At the RPBE//rev-vdW-DF2 level, Ir(acac)3* → Ir(acac)2* + acac* on Al-precovered Ir(211) (4.4 Al/nm²) (1.82 nm² cell, acac: acetylacetonate) (remark: DFT didn't follow the whole path; the clean surface's value is doubtful) shows a change in apparent activation energy relative to the clean surface, both measured from the gas phase of -0.14 eV.
At the RPBE//r2SCAN+rVV10 level, the etch step *Ti + *NH2 + HBr(g) → *Ti-Br + NH3(g) (HBr turning NH2 into NH3; once the site has reacted with 2 HBr) on bare TiN(100) (1.16 nm² cell) (remark: not checked against measurements; a barrierless path may exist; a higher saddle may lie on the way) shows an effective activation energy Ea,eff (largest uphill climb from any state to a later one, desorption included) of 0.49 eV.
At the HSE06-D3(BJ)//r2SCAN+rVV10 level, the etch step I(g) → I (on its neighbour Ge), with the surface's Ge-Ge (the named bond) parted, and Ge-H formed (the first reaction of I• near the Ge-Ge dimer bond of (*Ge)2(*GeH)GeI) on Ge(100)(2×1)-H, one H atop each dimer atom (in-plane supercell area: 1.28 nm2) (remark: not checked against measurements; its electronic state is in doubt; the radical is already chemically bound; without the halogen atom's spin-orbit coupling) shows a reactant adsorption energy before reaction (negative means binding) of -0.79 eV.
According to r2SCAN ΔSCF, amorphous In-Ga-Zn-O (In:Ga:Zn = 2:3:1) (quenched, defect-free, sample ID 4) (remark: such values missed their lab check; a learned potential made the glass) has a change in the average core-level separation Eb(O 1s) − Eb(In 3d) compared with the In2O3 crystal of 0.11 eV, an average O 1s − Ga 2p core-level binding energy difference minus that of crystalline β-Ga2O3 of -0.17 eV and a change in the average core-level separation Eb(O 1s) − Eb(Zn 2p) compared with the ZnO crystal of -0.14 eV.
According to PBEsol on HSE06 geometries, the point defect Pd_Ga in beta-Ga2O3 (charge 0, spin 1/2, on the Ga site with 6 O at a mean 2.00 Å, about C1 symmetry, nucleus: Pd with 6 O at 2.00 to 2.23 Å, part of the defect and with the most spin) has a Voronoi spin population of the atom of 0.563 electrons.
According to ωB97M-V//r2SCAN+rVV10, the reaction Hf* + NH3(g) → Hf(NH3)* at a top Hf atom (originally bonded to 6 F; already out on the surface, 6.3 Å from its lattice site) on fluorinated monoclinic HfO2(-111), with 18.3 F per nm² (in a rebuilt form of the surface, 1.31 nm² cell) (remark: not checked against measurements; the surface has many rebuilt forms, and lower ones may exist; the surface is metastable, as it has a lower form) has a ΔE of ligand uptake of -1.59 eV.
At the harmonic transition-state theory on r2SCAN+rVV10//rev-vdW-DF2 level, the reaction Rh(hfac)(CO)2* → Rh(hfac)(CO)* + CO* on Rh(111) precovered with 5.7 NH per nm² (1.57 nm² cell, hfac: hexafluoroacetylacetonate) (remark: the same calculation in rev-vdW-DF2 missed its lab check on clean surfaces' barriers; the slab's lower magnetic state isn't used; may be too fast, as any rise to the separated fragments isn't counted) shows a log10 of the forward rate coefficient in s⁻¹ at 200 °C of 9.5, a log10 of the forward rate coefficient in s⁻¹ at 300 °C of 10.1, a log10 of the forward rate coefficient in s⁻¹ at 400 °C of 10.6 and a log10(reaction probability per collision from the gas) at 300 °C, site blocking by the layer ignored of 0.0.
According to rev-vdW-DF2//r2SCAN+rVV10, the reaction O-Co(C5H5)* + MeOH → O-Co(OMe)* + CpH (co-reactant's ligand exchange; following O-H* + CoCp2 → O-Co(C5H5)* + CpH; the grafted Co is bonded to one O and one OH of the surface) on OH-terminated α-cristobalite SiO2(101), 4.9 single SiOH/nm² (1.63 nm² simulation cell) (remark: r2SCAN+rVV10 missed its lab check on barriers; a spin crossing wasn't calculated; its electronic state is in doubt; the reference surface isn't in its lowest form; the reference surface relaxed to a lower form) has a barrier height referenced to the adsorbed state of 1.61 eV and a maximum uphill energy along the full pathway through desorption, from any state to any later one of 1.87 eV.
At the RPBE//rev-vdW-DF2 level, the reaction Ru(Me-amd)* + H* → Ru* + HMe-amd* on Al/Ru-terminated RuAl(110) (HMe-amd: N,N'-dimethylacetamidine, Me-amd: N,N'-dimethylacetamidinate) (remark: this method puts whole depositions too far uphill) shows a reaction energy relative to isolated adsorbed species, without coadsorbate interactions of 1.16 eV.
At the r2SCAN+rVV10 level, the etch step SOCl2(g) → Cl (on 2 In) + SOCl (on 1 In and 1 O), with the surface's In-O parted (SOCl2 breaking its S-Cl bond) on clean bixbyite-type In2O3(111) (lateral cell size: 1.78 nm²) shows a change in the slab's outward dipole per simulation cell from the unreacted surface to the products before desorption of -0.25 e Å.
According to r2SCAN on HSE06 geometries, Ca on Al's site next to a vacancy of Al in alpha-Al2O3 (space group R-3c) (charge -3, spin 1/2, about C1 symmetry, nucleus: Al with 6 O at 1.82 to 1.97 Å, 3.86 Å from the atom with the most spin) has a Voronoi spin population of the atom of 0.011 electrons.
According to one-shot HSE06 on r2SCAN+rVV10 orbitals and geometries, a free-standing HfO2 slab (parent phase: polar orthorhombic Pca21, orientation: (111), cation layers: 6) (c-polarized, +P face with 1 extra OH⁻ and −P face with 1 extra H⁺, doped 2 La for Hf with 1 O vacancy per 45 Å² cell, dopants at the −P surface) (remark: not checked against measurements; includes a lasting rearrangement of the host) has a La solution energy with hexagonal La2O3 as reactant and monoclinic HfO2 as product of -0.686 eV per La.
According to HSE06 on r2SCAN geometries, α-Ga2O3 (R-3c) with Si on 6.25% of the Ga sites (2.6×10²¹ cm⁻³) (periodic array of neutral dopants, at the undoped r2SCAN lattice, no spin-orbit coupling) (remark: not checked against measurements) has a height of the Fermi level above the conduction band bottom of 1.889 eV.
At the r2SCAN on HSE06 geometries level, the point defect Sn_Hf in zircon-type HfO4Si (charge +1, spin 1/2, about C1 symmetry, nucleus: O with 1 Si at 1.60 Å and 2 Hf at 2.11 to 2.26 Å, 2.63 Å from the atom with the most spin) (remark: in a test radical the isotropic part was over 25% off the all-electron value) shows an isotropic part of the ¹⁷O hyperfine tensor of -3.16 MHz and an electron–nuclear dipolar coupling constant T for ¹⁷O (A∥ = A_iso + 2T) of -6.55 MHz.
At the HISS level, S on As's site with added H near the interface of Al2O3 on As-terminated In0.5Ga0.5As(001) (4.0 Å below the upper Al2O3/As-terminated In0.5Ga0.5As(001) interface (interface 1), in the In0.5Ga0.5As) (remark: one site in one model; one charge is only metastable; the same calculation in HSE06 missed its lab check) shows a Fermi level position above the In0.5Ga0.5As VBM where the stable charge state changes between +1 and 0 of -0.32 eV.
According to transition-state theory on RPBE with r2SCAN+rVV10's prefactor, a single In adatom at a type-A step edge (square microfacet) of Os(0001) (remark: the same calculation in r2SCAN+rVV10 missed its lab check on barriers; only a scale, as the barrier is under 3 kT) has a hop frequency per pathway on the terrace at 25 °C of 3e+11 s⁻¹, a hop frequency per pathway on the terrace at 100 °C of 3.9e+11 s⁻¹, a hop frequency per pathway on the terrace at 250 °C of 5.2e+11 s⁻¹ and a hop frequency per pathway on the terrace at 400 °C of 6.2e+11 s⁻¹.
According to r2SCAN+rVV10, a freestanding WS2 monolayer with adsorbed Cl2 (adsorbed as the whole molecule, 0.72 per square nanometre) has an adsorbate net charge from Bader analysis of -0.09 e and a vacuum-level change caused by the adsorbate of 0.27 eV.
According to DD-PBE0 on HSE06 geometries, La_Hf–Zr_Hf in monoclinic HfO2 (space group P21/c, #14) (charge +1, spin 1, about C1 symmetry, nucleus: Hf with 7 O at 2.02 to 2.45 Å, 5.06 Å from the atom with the most spin) (remark: the isotropic part lacks core polarization) has a Hf-177 isotropic HFCC of -11.0 MHz and a ¹⁷⁷Hf dipolar HFC A_dip (A∥ = A_iso + 2A_dip) of -0.49 MHz.
At the HSE06 ΔSCF on r2SCAN+rVV10 geometries level, a surface Cu atom (bonded to O, and to I of the adsorbate; 0.6 Å below the adsorbate-free surface's top heavy atom; one of 2 alike) beside reacted SiH2I2 (split into H2ISi (on Cu and O) and I (on Cu)) on clean Cu2O(111) surface (θ = 0.81 nm⁻²) (remark: its lab check passed, but had no case like this; another termination may be more stable; the surface is metastable, as it has a lower form; includes a rearrangement of the slab; other products may be lower; less sure for a transition metal in a compound) shows an EB(Cu 2p3/2) − EB(substrate Cu 2p3/2) of 0.44 eV.
At the LAK on r2SCAN geometries level, an O atom (bonded to 1 In and 2 Ga; to 2 In and 2 Ga without the defect; 3.80 Å from the defect) at an O vacancy (charge +2; the missing O was bonded to 1 In and 2 Ga; nearest metals Ga at 2.1 Å, Ga at 2.4 Å, In at 2.5 Å, Ga at 3.6 Å and Ga at 3.6 Å) in amorphous In-Ga-O with In:Ga = 1:5 (remark: such values missed their lab check; a learned potential made the glass; includes a lasting rearrangement of the glass; the sign means little, as η is near 1) shows an oxygen-17 quadrupolar coupling C_Q of -3.58 MHz.
According to ωB97M-V/C-PCM//B3LYP-D4, the reaction CH3C(O)OOH + SiF2(OH)(CH2SiH3) → CH3COOH + SiF2(OH)(OCH2SiH3) in aqueous solution (undissociated solutes at 1 mol L⁻¹ in pure water, no explicit solvent molecules) (remark: checked against only a few measurements) has a reaction Gibbs energy ΔrG at 25 °C of -299.8 kJ/mol.
According to transition-state theory on RPBE//r2SCAN+rVV10, the etch step (*N)(*O)2Si(NH2) + HF(g) + H2O(g) → (*N)(*O)2SiF + H2O(g) + NH3(g) (HF replacing NH2, with H2O as the proton's relay) on amorphous Si2N2O with 1.7 NH2, 3.4 OH and 3.4 NH per nm² (at the Si that starts bonded to O at 1.63, O at 1.64, N at 1.71 and N at 1.72 Å, whose 1.71 Å bond breaks, 1.18 nm² cell) (remark: r2SCAN+rVV10 missed its lab check on barriers; its edge-sharing tetrahedra may be unusually reactive; one patch of a glass that a learned potential made; one site of one small amorphous model; the surface is metastable, as it has a lower form) has a common logarithm of the rate coefficient in s⁻¹ for crossing the barrier from the adsorbed state at 25 °C of -3.9, a common logarithm of the rate coefficient in s⁻¹ for crossing the barrier from the adsorbed state at 250 °C of 2.7 and a common logarithm of the rate coefficient in s⁻¹ for crossing the barrier from the adsorbed state at 600 °C of 6.1.
According to HSE, Sc_Ga–N_i in GaN (charge +1, spin 1, about Cs symmetry, nucleus: N with 4 Ga at 1.90 to 1.96 Å, 2.82 Å from the atom with the most spin, mean of 2 alike) has a ¹⁴N isotropic hyperfine coupling constant of 3.52 MHz, a nitrogen-14 anisotropic hyperfine parameter (A∥ − a)/2 of 0.88 MHz, a Voronoi spin population of the atom of 0.030 electrons, a spin-up minus spin-down s occupation in the atom's PAW sphere of 0.003 electrons and a l = 1 component of the spin population in the atom's PAW sphere of 0.021 electrons.
According to LDA, wurtzite GaN co-doped with Be (25% of cation sites) and Zr (25% of cation sites) (σ = 0, Ga24Be12Zr12N48 SQS (one configuration), homogeneous P reversal, wurtzite → h-BN-like → inverted wurtzite) (remark: not checked against measurements) has an energy barrier to polarisation reversal, ΔEb of 209.5 meV per formula unit, a total energy change on polarization reversal with the dopant configuration frozen of 17.2 meV per formula unit and a Ps along c (ΔP/2) of 107.6 μC/cm².
According to GGA-PBEsol, the band of the symmetric N-C stretch of CH2 bonded to C and N (mixed with the C-C stretch of CH3 bonded to C; rock of CH3 bonded to C; the higher in wavenumber of 2 such; one mode per cell) at the reacting site before the step O-H* + O-SiH2(NEt2)* → (O)2SiH2* + HNEt2 (earlier: SiH2(NEt2)2 binds at O-H and loses NEt2 as HNEt2) on amorphous InGaZnO4 with 6.9 OH/nm² (slab model with a cell area of 1.2 nm²) (remark: one small patch, and a learned potential made the glass) has an average bond length for the stretching mode of 1.470 Å.
According to optB86b-vdW on r2SCAN geometries, the point defect Sb_B in B2Zr (space group P6/mmm, #191) (chemical potentials bounded by the elemental phases or spontaneous vacancy formation, competing compounds not considered) (remark: not checked against measurements; may not be converged with the cell's size) has a dissolution energy of Sb from bulk Sb (Zr-rich) of 5.86 eV and a dissolution energy of Sb from bulk Sb (B-rich) of 7.44 eV.
At the G0W0@ωB97X-D3(BJ)//ωB97X-D3(BJ) level, gaseous AsH2(NEt2) (name: (diethylamino)arsine) (remark: not checked against measurements) shows a negative of the energy of occupied level 13 relative to vacuum, counted from the highest, degenerate levels grouped of 20.6 eV, a negative of the energy of occupied level 14 relative to vacuum, counted from the highest, degenerate levels grouped of 20.6 eV, a negative of the energy of occupied level 15 relative to vacuum, counted from the highest, degenerate levels grouped of 23.1 eV, a negative of the energy of occupied level 16 relative to vacuum, counted from the highest, degenerate levels grouped of 24.4 eV and a negative of the energy of occupied level 17 relative to vacuum, counted from the highest, degenerate levels grouped of 27.7 eV.
According to HSE, Li_Al–Zn_Al in AlN (charge 0, spin 3/2, about Cs symmetry, nucleus: Al with 4 N at 1.87 to 1.89 Å, 1.89 Å from the atom with the most spin, mean of 2 alike, the higher in isotropic coupling's size of 2 such) (remark: the isotropic part lacks core polarization) has a smallest-magnitude principal component of A(²⁷Al) of -8.48 MHz, an intermediate-magnitude principal value of the ²⁷Al hyperfine tensor of -9.53 MHz and an aluminum-27 A-tensor principal value with the largest magnitude of -9.70 MHz.
According to r2SCAN on r2SCAN+rVV10 geometries, an O atom (bonded to C and Ti) of intact adsorbed Ti(OiPr)4 on clean Cu(111) (θ = 0.67 nm⁻²) (remark: the hole is probably overscreened in this small cell; a charge-transfer final state, so the main line may lie higher) has a q_Bader(O) with the core hole (hole charge included) of -0.71 e and a Bader electron gain ΔN of the adsorbate in response to core ionization (overestimates the transferred charge) of 0.65.
According to r2SCAN on r2SCAN+rVV10 geometries, a C atom (in a molecule with no bond to the surface; bonded to H, 2 C and Hf; one of 10 alike) of intact adsorbed HfCp2Cl2 on β-Si3N4 (0001) with surface densities of 6.0 nm⁻² for NH2 and 6.0 nm⁻² for NH (θ = 0.67 nm⁻²) has a ground-state partial charge on C from Bader analysis of -0.22 e, a q_Bader(C) with the core hole (hole charge included) of -1.28 e, a Bader electron gain ΔN of the adsorbate in response to core ionization (overestimates the transferred charge) of 0.06 and a range of initial-state C 1s core-level shifts among like atoms (max − min) of 0.20 eV.
According to r²SCAN, S on Si's site in 4H-SiC (space group P63mc) (4H polytype, charge +2, C3v symmetry, local vibrational mode: the 3rd highest of 3, mostly of atoms other than the defect's S, in a phonon gap) (remark: its lab check passed, but had no case like this) has a harmonic frequency of 676 cm-1, a harmonic wavenumber ω for the ³⁴S-labeled defect (³⁴S replacing its own ³²S) of 674 cm-1 and an ω_harm (one ¹²C → ¹³C, 1.80 Å from defect S) of 659 cm-1.
According to LC-ωPBE-D3(BJ)/SMD//B3LYP-D4, the cleavage by HF in water of the Si-O bond linking Si(CH2CH2CF3)(CH3)2 and OSiH3 in a cluster model of a silylated oxide or low-k film (microsolvated by 3 extra waters, 1 mol/L etchant, associative route) (remark: this method missed its lab check; in ωB97M-V/SMD it lies below a neighboring minimum, so is no barrier from that side) has a Gibbs activation energy ΔG‡ of TS1 measured from the separate reactants (2 H transfers with formation of the Si-F bond, 25 °C) of 108.5 kJ/mol and a ΔG_TS2 (Si-O breaking + 2 H transfers, T = 25 °C, relative to the free reactants) of 106.4 kJ/mol.